Relaxed structures from a DFT study of these cases:
- Rh in place of one Ti atom in the top plane of the Ti(0001) surface
- Rh in place of one Ti atom 2.2 Å below the Ti(0001) surface
- Rh in place of one Ti atom 4.5 Å below the Ti(0001) surface

They can include metastable forms, forms that only their symmetry keeps from distorting, and reference structures, such as a clean host or a free molecule. Many lattices were held, and may come from another functional. Learned potentials proposed many of the starting structures, and made any amorphous part.

A slab (1 Rh and 41 Ti atoms), relaxed in rev-vdW-DF2 with the first 14 atoms held:
42
Lattice="7.7096 0 0 -3.8548 6.6767 0 0 0 25" pbc="T T F"
Ti 6.058 0.318 5.5
Ti 1.101 1.272 5.5
Ti 3.855 2.225 5.5
Ti -1.101 3.179 5.5
Ti 1.652 4.133 5.5
Ti 4.405 5.087 5.5
Ti -0.551 6.041 5.5
Ti 4.406 0.636 7.805
Ti -0.551 1.59 7.805
Ti 2.203 2.543 7.805
Ti 4.956 3.497 7.805
Ti 0 4.451 7.805
Ti 2.753 5.405 7.805
Ti -2.203 6.359 7.805
Ti 1.079 1.294 10.133
Ti 3.844 2.205 10.142
Ti -1.114 3.175 10.14
Ti 1.661 4.138 10.133
Ti 4.388 5.091 10.127
Ti -0.547 6.055 10.143
Ti 6.053 0.318 10.161
Ti 2.195 2.536 12.429
Ti 4.919 3.509 12.411
Ti -0.053 4.446 12.402
Ti -2.205 6.392 12.388
Ti 4.431 0.669 12.478
Ti -0.566 1.576 12.469
Ti 2.71 5.44 12.509
Ti 1.566 4.115 14.679
Ti 4.439 5.11 14.671
Ti -0.56 6.087 14.742
Ti 1.083 1.291 14.8
Ti 3.814 2.34 14.848
Ti -1.197 3.168 14.785
Ti 6.057 0.263 14.942
Rh 2.929 4.875 16.665
Ti -0.024 4.482 16.885
Ti -2.225 6.346 16.931
Ti 4.316 0.655 16.967
Ti -0.527 1.64 16.981
Ti 2.162 2.47 17.063
Ti 4.994 3.444 17.062

A slab (1 Rh and 41 Ti atoms), relaxed in rev-vdW-DF2 with the first 14 atoms held:
42
Lattice="7.7096 0 0 -3.8548 6.6767 0 0 0 25" pbc="T T F"
Ti 6.058 0.318 5.5
Ti 1.101 1.272 5.5
Ti 3.855 2.225 5.5
Ti -1.101 3.179 5.5
Ti 1.652 4.133 5.5
Ti 4.405 5.087 5.5
Ti -0.551 6.041 5.5
Ti 4.406 0.636 7.805
Ti -0.551 1.59 7.805
Ti 2.203 2.543 7.805
Ti 4.956 3.497 7.805
Ti 0 4.451 7.805
Ti 2.753 5.405 7.805
Ti -2.203 6.359 7.805
Ti 3.838 2.217 10.136
Ti -1.086 3.161 10.126
Ti 1.654 4.133 10.134
Ti 6.042 0.344 10.153
Ti 1.104 1.264 10.17
Ti 4.427 5.102 10.154
Ti -0.56 6.037 10.175
Ti -0.527 1.625 12.444
Ti 2.212 2.628 12.446
Ti 4.973 3.429 12.39
Ti -0.02 4.437 12.396
Ti 2.748 5.413 12.385
Ti 4.362 0.621 12.458
Ti -2.174 6.384 12.497
Rh -0.534 6.018 14.558
Ti 6.213 0.381 14.725
Ti 4.274 4.981 14.695
Ti 1.15 1.403 14.774
Ti 3.819 2.24 14.764
Ti -1.184 3.356 14.845
Ti 1.53 4.342 14.867
Ti -2.03 6.103 16.616
Ti 4.44 0.34 16.668
Ti -0.468 1.637 16.916
Ti 2.227 2.607 16.937
Ti 4.972 3.451 16.971
Ti 2.803 5.443 16.978
Ti 0.014 4.38 17.296

A slab (1 Rh and 41 Ti atoms), relaxed in rev-vdW-DF2 with the first 14 atoms held:
42
Lattice="7.7096 0 0 -3.8548 6.6767 0 0 0 25" pbc="T T F"
Ti 6.058 0.318 5.5
Ti 1.101 1.272 5.5
Ti 3.855 2.225 5.5
Ti -1.101 3.179 5.5
Ti 1.652 4.133 5.5
Ti 4.405 5.087 5.5
Ti -0.551 6.041 5.5
Ti 4.406 0.636 7.805
Ti -0.551 1.59 7.805
Ti 2.203 2.543 7.805
Ti 4.956 3.497 7.805
Ti 0 4.451 7.805
Ti 2.753 5.405 7.805
Ti -2.203 6.359 7.805
Ti 6.063 0.337 10.127
Ti 3.851 2.225 10.134
Ti 4.42 5.074 10.136
Ti 1.085 1.242 10.152
Ti -1.097 3.182 10.17
Ti 1.628 4.14 10.154
Ti -0.545 6.03 10.177
Ti 4.422 0.618 12.395
Ti -0.597 1.586 12.444
Ti 2.194 2.526 12.386
Ti 4.875 3.455 12.445
Ti 2.801 5.446 12.391
Ti -0.039 4.457 12.498
Ti -2.174 6.323 12.462
Rh -0.555 6.052 14.564
Ti 0.96 1.362 14.73
Ti 1.802 4.06 14.697
Ti 5.934 0.145 14.841
Ti -1.244 3.145 14.773
Ti 4.402 5.036 14.764
Ti 3.729 2.002 14.865
Ti 0.124 4.716 16.616
Ti -1.978 6.524 16.677
Ti -0.644 1.622 16.917
Ti 4.876 3.472 16.936
Ti 2.14 2.553 16.978
Ti 2.774 5.429 16.97
Ti 4.451 0.668 17.295

A slab (1 Rh and 41 Ti atoms), relaxed in rev-vdW-DF2 with the first 14 atoms held:
42
Lattice="7.7096 0 0 -3.8548 6.6767 0 0 0 25" pbc="T T F"
Ti 6.058 0.318 5.5
Ti 1.101 1.272 5.5
Ti 3.855 2.225 5.5
Ti -1.101 3.179 5.5
Ti 1.652 4.133 5.5
Ti 4.405 5.087 5.5
Ti -0.551 6.041 5.5
Ti 4.406 0.636 7.805
Ti -0.551 1.59 7.805
Ti 2.203 2.543 7.805
Ti 4.956 3.497 7.805
Ti 0 4.451 7.805
Ti 2.753 5.405 7.805
Ti -2.203 6.359 7.805
Ti 6.073 0.361 10.149
Ti 3.795 2.211 10.121
Ti 1.688 4.191 10.125
Ti 4.444 5.038 10.122
Ti -0.544 6.042 10.095
Ti 1.048 1.265 10.166
Ti -1.066 3.138 10.172
Ti 4.303 0.681 12.395
Rh -0.555 1.585 12.413
Ti 2.103 2.629 12.416
Ti 4.916 3.384 12.418
Ti 0.099 4.541 12.374
Ti 2.882 5.483 12.424
Ti -2.162 6.235 12.377
Ti 0.948 1.095 14.631
Ti -0.927 3.156 14.633
Ti 5.913 0.469 14.721
Ti 3.723 2.157 14.738
Ti 1.665 4.226 14.725
Ti 4.474 5.007 14.737
Ti -0.57 6.041 14.79
Ti 2.07 2.504 16.774
Ti 5.014 3.389 16.765
Ti 2.782 5.484 16.794
Ti -0.576 1.592 16.908
Ti -0.009 4.425 16.895
Ti -2.243 6.375 16.913
Ti 4.375 0.652 16.978
